Relaxed structures from a DFT study of atomic N adsorbed on Rh(111) precovered with 9.9 CO per nm²

They can include metastable forms and reference structures, such as a clean host or a free molecule. Learned potentials proposed many of the starting structures, and made any amorphous part.

A slab (C10NO10Rh64), relaxed in rev-vdW-DF2 with the first 32 atoms held:
85
Lattice="10.7803 0 0 -5.3901 9.336 0 0 0 22.5" pbc="T T F"
Rh 0 1.556 6
Rh 2.695 1.556 6
Rh 5.39 1.556 6
Rh 8.085 1.556 6
Rh -1.347 3.89 6
Rh 1.347 3.89 6
Rh 4.043 3.89 6
Rh 6.738 3.89 6
Rh -2.695 6.224 6
Rh 0 6.224 6
Rh 2.695 6.224 6
Rh 5.39 6.224 6
Rh -4.043 8.558 6
Rh -1.348 8.558 6
Rh 1.348 8.558 6
Rh 4.043 8.558 6
Rh 1.347 0.778 8.2
Rh 4.043 0.778 8.2
Rh 6.738 0.778 8.2
Rh 9.433 0.778 8.2
Rh 0 3.112 8.2
Rh 2.695 3.112 8.2
Rh 5.39 3.112 8.2
Rh 8.085 3.112 8.2
Rh -1.347 5.446 8.2
Rh 1.347 5.446 8.2
Rh 4.043 5.446 8.2
Rh 6.738 5.446 8.2
Rh -2.695 7.78 8.2
Rh 0 7.78 8.2
Rh 2.695 7.78 8.2
Rh 5.39 7.78 8.2
Rh 1.339 7.007 10.329
Rh 2.695 0 10.375
Rh 5.38 0.004 10.383
Rh 8.09 0 10.383
Rh 10.775 0.002 10.38
Rh 1.344 2.338 10.38
Rh 4.033 2.339 10.374
Rh 6.734 2.339 10.361
Rh 9.426 2.338 10.369
Rh 0.003 4.664 10.382
Rh 2.689 4.665 10.382
Rh 5.396 4.665 10.358
Rh 8.079 4.669 10.361
Rh -1.356 7.009 10.383
Rh 4.043 7.009 10.382
Rh 6.728 7.008 10.374
Rh 6.734 3.893 12.494
Rh 0 1.557 12.629
Rh 2.689 1.554 12.636
Rh -0.023 6.21 12.589
Rh 2.711 6.215 12.582
Rh -4.043 8.565 12.636
Rh 1.349 8.586 12.588
Rh 5.402 1.571 12.707
Rh 8.068 1.572 12.695
Rh -1.369 3.898 12.694
Rh 1.347 3.885 12.677
Rh 4.062 3.897 12.691
Rh -2.702 6.207 12.706
Rh 5.394 6.205 12.691
Rh -1.354 8.562 12.651
Rh 4.047 8.562 12.677
N 1.344 7.005 13.64
C 1.344 0.782 14.098
C -1.318 2.319 14.102
C 4.013 2.329 14.11
C -4.051 7.03 14.11
C 6.737 1.281 14.205
C -1.774 5.202 14.203
C 4.432 5.222 14.194
C 1.339 4.029 14.524
C -1.243 8.501 14.502
C 3.918 8.499 14.524
O 1.337 0.784 15.273
O -1.274 2.294 15.278
O 3.965 2.307 15.286
O -4.056 7.083 15.286
O 6.74 1.167 15.369
O -1.67 5.258 15.367
O 4.321 5.286 15.357
O -1.158 8.454 15.645
O 1.337 4.131 15.666
O 3.828 8.452 15.666

A slab (C10NO10Rh64), relaxed in rev-vdW-DF2 with the first 32 atoms held:
85
Lattice="10.7803 0 0 -5.3901 9.336 0 0 0 22.5" pbc="T T F"
Rh 0 1.556 6
Rh 2.695 1.556 6
Rh 5.39 1.556 6
Rh 8.085 1.556 6
Rh -1.347 3.89 6
Rh 1.347 3.89 6
Rh 4.043 3.89 6
Rh 6.738 3.89 6
Rh -2.695 6.224 6
Rh 0 6.224 6
Rh 2.695 6.224 6
Rh 5.39 6.224 6
Rh -4.043 8.558 6
Rh -1.348 8.558 6
Rh 1.348 8.558 6
Rh 4.043 8.558 6
Rh 1.347 0.778 8.2
Rh 4.043 0.778 8.2
Rh 6.738 0.778 8.2
Rh 9.433 0.778 8.2
Rh 0 3.112 8.2
Rh 2.695 3.112 8.2
Rh 5.39 3.112 8.2
Rh 8.085 3.112 8.2
Rh -1.347 5.446 8.2
Rh 1.347 5.446 8.2
Rh 4.043 5.446 8.2
Rh 6.738 5.446 8.2
Rh -2.695 7.78 8.2
Rh 0 7.78 8.2
Rh 2.695 7.78 8.2
Rh 5.39 7.78 8.2
Rh 1.342 7.009 10.326
Rh 2.694 0.003 10.378
Rh 5.379 0.004 10.386
Rh 10.773 0.002 10.372
Rh 1.348 2.332 10.38
Rh 4.037 2.339 10.365
Rh 6.73 2.34 10.383
Rh 9.423 2.341 10.356
Rh 0.009 4.662 10.373
Rh 2.691 4.663 10.383
Rh 5.392 4.664 10.382
Rh 8.077 4.667 10.37
Rh -1.352 7.014 10.375
Rh 4.037 7.007 10.38
Rh 6.729 7.004 10.361
Rh 2.698 9.331 10.381
Rh 0.004 1.549 12.639
Rh 2.692 1.551 12.642
Rh -1.352 3.889 12.582
Rh -2.701 6.223 12.581
Rh -0.053 6.193 12.582
Rh 2.709 6.207 12.613
Rh -4.046 8.568 12.639
Rh 1.342 8.586 12.617
Rh 5.386 1.557 12.657
Rh 8.078 1.552 12.66
Rh 1.318 3.889 12.676
Rh 4.045 3.89 12.66
Rh 6.771 3.908 12.674
Rh 5.384 6.218 12.656
Rh -1.364 8.533 12.674
Rh 4.05 8.562 12.668
N 1.292 6.973 13.645
C -1.331 2.332 14.046
C -4.038 7.022 14.046
C 1.347 0.788 14.097
C 6.723 0.945 14.11
C 4.027 2.335 14.093
C 4.166 5.364 14.109
C 1.249 4.033 14.521
C 6.873 3.976 14.525
C -1.283 8.416 14.521
C 3.979 8.528 14.52
O -1.313 2.427 15.223
O -3.95 6.989 15.223
O 1.343 0.787 15.273
O 6.723 0.838 15.281
O 4.018 2.324 15.271
O 4.073 5.424 15.28
O 6.919 4.005 15.67
O 1.218 4.134 15.663
O -1.212 8.344 15.664
O 3.935 8.506 15.665

A slab (C10NO10Rh64), relaxed in rev-vdW-DF2 with the first 32 atoms held:
85
Lattice="10.7803 0 0 -5.3901 9.336 0 0 0 22.5" pbc="T T F"
Rh 0 1.556 6
Rh 2.695 1.556 6
Rh 5.39 1.556 6
Rh 8.085 1.556 6
Rh -1.347 3.89 6
Rh 1.347 3.89 6
Rh 4.043 3.89 6
Rh 6.738 3.89 6
Rh -2.695 6.224 6
Rh 0 6.224 6
Rh 2.695 6.224 6
Rh 5.39 6.224 6
Rh -4.043 8.558 6
Rh -1.348 8.558 6
Rh 1.348 8.558 6
Rh 4.043 8.558 6
Rh 1.347 0.778 8.2
Rh 4.043 0.778 8.2
Rh 6.738 0.778 8.2
Rh 9.433 0.778 8.2
Rh 0 3.112 8.2
Rh 2.695 3.112 8.2
Rh 5.39 3.112 8.2
Rh 8.085 3.112 8.2
Rh -1.347 5.446 8.2
Rh 1.347 5.446 8.2
Rh 4.043 5.446 8.2
Rh 6.738 5.446 8.2
Rh -2.695 7.78 8.2
Rh 0 7.78 8.2
Rh 2.695 7.78 8.2
Rh 5.39 7.78 8.2
Rh 1.341 7.005 10.325
Rh 2.695 -0.001 10.373
Rh 5.384 0.003 10.381
Rh 8.09 0 10.38
Rh 10.778 -0.001 10.377
Rh 1.344 2.342 10.374
Rh 4.039 2.342 10.373
Rh 6.733 2.341 10.366
Rh 9.423 2.34 10.366
Rh -2.696 4.669 10.365
Rh 0.004 4.667 10.38
Rh 2.689 4.668 10.38
Rh 5.39 4.665 10.363
Rh -1.357 7.011 10.386
Rh 4.045 7.011 10.385
Rh 6.73 7.002 10.371
Rh 0.009 1.561 12.62
Rh 2.68 1.556 12.629
Rh 6.738 3.882 12.559
Rh -0.024 6.22 12.587
Rh 2.713 6.224 12.584
Rh -4.041 8.562 12.633
Rh 1.349 8.603 12.578
Rh 5.383 1.564 12.69
Rh 8.09 1.567 12.681
Rh -1.346 3.91 12.688
Rh 1.347 3.896 12.681
Rh 4.041 3.909 12.683
Rh -2.7 6.213 12.693
Rh 5.394 6.21 12.685
Rh -1.337 8.577 12.655
Rh 4.032 8.578 12.674
N 1.344 7.034 13.631
C 6.734 2.385 14.036
C 1.353 0.737 14.091
C -1.204 2.326 14.092
C 3.893 2.34 14.096
C -4.05 7.028 14.105
C -1.761 5.212 14.193
C 4.417 5.232 14.185
C 1.339 4.058 14.527
C -1.175 8.543 14.504
C 3.866 8.542 14.521
O 6.738 2.512 15.21
O 1.342 0.75 15.266
O -1.199 2.282 15.267
O 3.89 2.297 15.271
O 4.307 5.297 15.348
O -4.051 7.072 15.281
O -1.66 5.271 15.357
O -1.066 8.5 15.645
O 1.334 4.171 15.668
O 3.758 8.502 15.662

A slab (C10NO10Rh64), relaxed in rev-vdW-DF2 with the first 32 atoms held:
85
Lattice="10.7803 0 0 -5.3901 9.336 0 0 0 22.5" pbc="T T F"
Rh 0 1.556 6
Rh 2.695 1.556 6
Rh 5.39 1.556 6
Rh 8.085 1.556 6
Rh -1.347 3.89 6
Rh 1.347 3.89 6
Rh 4.043 3.89 6
Rh 6.738 3.89 6
Rh -2.695 6.224 6
Rh 0 6.224 6
Rh 2.695 6.224 6
Rh 5.39 6.224 6
Rh -4.043 8.558 6
Rh -1.348 8.558 6
Rh 1.348 8.558 6
Rh 4.043 8.558 6
Rh 1.347 0.778 8.2
Rh 4.043 0.778 8.2
Rh 6.738 0.778 8.2
Rh 9.433 0.778 8.2
Rh 0 3.112 8.2
Rh 2.695 3.112 8.2
Rh 5.39 3.112 8.2
Rh 8.085 3.112 8.2
Rh -1.347 5.446 8.2
Rh 1.347 5.446 8.2
Rh 4.043 5.446 8.2
Rh 6.738 5.446 8.2
Rh -2.695 7.78 8.2
Rh 0 7.78 8.2
Rh 2.695 7.78 8.2
Rh 5.39 7.78 8.2
Rh 1.34 7.006 10.329
Rh 10.775 0 10.368
Rh 1.345 2.338 10.368
Rh 4.037 2.34 10.361
Rh 6.734 2.34 10.378
Rh 9.425 2.338 10.359
Rh 0.006 4.667 10.383
Rh 2.689 4.669 10.382
Rh 5.395 4.665 10.377
Rh 8.077 4.668 10.378
Rh -1.349 7.008 10.384
Rh 4.038 7.006 10.382
Rh 6.729 7.004 10.361
Rh -2.692 9.334 10.366
Rh -0.007 9.334 10.384
Rh 2.699 9.331 10.383
Rh 0.005 1.553 12.579
Rh 2.686 1.552 12.584
Rh -0.021 6.209 12.623
Rh 2.707 6.216 12.618
Rh -4.044 8.567 12.584
Rh 1.349 8.582 12.623
Rh 5.392 1.552 12.658
Rh 8.081 1.552 12.659
Rh 1.35 3.84 12.675
Rh -1.347 3.894 12.659
Rh 4.044 3.897 12.661
Rh 6.737 3.89 12.662
Rh -2.692 6.224 12.658
Rh 5.384 6.218 12.661
Rh -1.393 8.583 12.668
Rh 4.087 8.58 12.675
N 1.342 7.005 13.685
C -1.333 2.324 14.05
C 6.734 0.914 14.107
C 4.024 2.326 14.053
C -1.468 5.379 14.107
C 4.152 5.381 14.113
C -4.047 7.02 14.053
C 1.343 3.841 14.527
C 6.733 3.891 14.519
C -1.395 8.584 14.52
C 4.078 8.582 14.527
O -1.239 2.269 15.226
O 3.934 2.269 15.229
O -4.043 7.127 15.229
O 6.731 0.803 15.278
O -1.374 5.437 15.279
O 4.048 5.441 15.283
O 1.342 3.862 15.673
O 6.734 3.89 15.665
O -1.372 8.57 15.666
O 4.055 8.57 15.673
